DFT results

Co₂Cu₂Al(101̄1) (R3̄m), 8.8 Å thin film | DFT-PBEsol | surface energy 1.8 J/m2
MnFe₂Ni₃(0 1 0) (Amm2), 6.9 Å thin film | BEEF-vdW (remark: doubtful: it includes the strain energy of another functional's geometry) | surface energy 2.1 J/m2
In4GaP5 (I-4m2), (100) surface, 4.1 Å film | DFT (r2SCAN) | surface energy 0.6 J/m2
MgPd₅Zn₂(1 0 0) (I4/mmm), 8.2 Å thin film | PET-OMAD-S (machine-learned potential) | surface energy 1.5 J/m2
IrNi5Zn4 (P4/mmm), (110) surface, 7.4 Å film | TM (remark: doubtful: it includes the strain energy of another functional's geometry) | surface energy 2.4 J/m2
Ca₂GeS₄(0 0 1) (Fddd), 11.3 Å thin film | TM (remark: doubtful: it includes the strain energy of another functional's geometry) | surface energy 0.5 J/m2
InGa₄As₅(0 1 0) (Cm), 8.1 Å thin film | r2SCAN+D3(BJ) (remark: doubtful: it includes the strain energy of another functional's geometry) | surface energy 0.8 J/m2
Hf₂Ni₄ZnAl(112̄0) (P3̄m1), 10.1 Å thin film | hybrid DFT (HSE06) (remark: doubtful: it includes the strain energy of another functional's geometry) | surface energy 2.1 J/m2
ZrPtZnIn (F-43m), (110) surface, 9.3 Å film | hybrid DFT (HSE06) (remark: doubtful: it includes the strain energy of another functional's geometry) | surface energy 1.0 J/m2
Mg₂BN₂Br(0 1 0) (C2/c), 9.9 Å thin film | DFT (LDA) | surface energy 1.0 J/m2
Fr₂SnI₄(1 0 0) (I4/mmm), 15.3 Å thin film | hybrid DFT (HSE06) | surface energy 0.0 J/m2
ZrPdIn₂(0 0 1) (Cmcm), 10.4 Å thin film | r2SCAN+rVV10 | surface energy 1.7 J/m2
CoCu₃Al₄(1 1 0) (P4/mmm), 4.1 Å thin film | hybrid DFT (HSE06) (remark: doubtful: it includes the strain energy of another functional's geometry) | surface energy 1.2 J/m2
SrAu6Ge (R-3m), (11-20) surface, 6.9 Å film | PET-OMat-S (machine-learned potential) | surface energy 0.6 J/m2
AuSnSbTe₃(0 1 0) (P2₁/m), 4.3 Å thin film | DFT-PBEsol | surface energy 0.2 J/m2
Cd₂SeTe(1 0 0) (P4/nmm), 8.3 Å thin film | r2SCAN+D4 (remark: doubtful: it includes the strain energy of another functional's geometry) | surface energy 0.3 J/m2
LiAuC₂(112̄0) (P6̄m2), 13.1 Å thin film | HISS+SOC (remark: doubtful: it includes the strain energy of another functional's geometry) | surface energy 0.3 J/m2
Zr2Ge (I4/mcm), (101) surface, 10.4 Å film | hybrid DFT (HSE06) (remark: doubtful: it includes the strain energy of another functional's geometry) | surface energy 2.0 J/m2
Rh2CuAl (Fm-3m), (110) surface, 6.3 Å film | r2SCAN+D3(BJ) | surface energy 2.5 J/m2
SrRhBi (P21/m), (010) surface, 6.8 Å film | DFT-PBEsol | surface energy 1.0 J/m2
WFe₂Ni(1 0 0) (I4̄m2), 3.6 Å thin film | r2SCAN+rVV10 (remark: doubtful: it includes the strain energy of another functional's geometry) | surface energy 3.1 J/m2
Hg₂Zn₂STe₃(0 1 0) (Cm), 10.8 Å thin film | DFT (LDA) (remark: doubtful: it includes the strain energy of another functional's geometry) | surface energy 0.3 J/m2
Co3Cu2Al8 (Cmmm), (110) surface, 19.6 Å film | DFT-PBEsol | surface energy 1.6 J/m2
Ba₄Zn₂In(0001) (R3̄m), 9.3 Å thin film | DFT-PBEsol | surface energy 0.3 J/m2
GaTaO₄(1 1 0) (I4₁md), 11.6 Å thin film | r2SCAN+D3(BJ)-ATM | surface energy 1.4 J/m2
MgZn₂SSe₂(1 0 0) (I4̄m2), 7.9 Å thin film | DFT-PBEsol | surface energy 0.4 J/m2
TlO₃Cl(112̄0) (R3m), 6.0 Å thin film | DFT (LDA) | surface energy 0.3 J/m2
tetragonal KBH₄(0 0 1), 9.8 Å thin film | DFT (r2SCAN) | surface energy 0.1 J/m2
Cd₅SSe₄(1 0 0) (I4̄m2), 6.4 Å thin film | SCAN+rVV10 (remark: doubtful: it includes the strain energy of another functional's geometry) | surface energy 0.5 J/m2
Ba₇Sr₄Ca(101̄0) (P3̄m1), 11.7 Å thin film | HSE03 (remark: doubtful: it includes the strain energy of another functional's geometry) | surface energy 0.4 J/m2
Ta₂AuAl(1 1 0) (P4mm), 6.0 Å thin film | HSEsol (remark: doubtful: it includes the strain energy of another functional's geometry) | surface energy 2.3 J/m2
BaSiSe3 (C2/m), (001) surface, 5.3 Å film | r2SCAN+SOC (remark: doubtful: it includes the strain energy of another functional's geometry) | surface energy 0.2 J/m2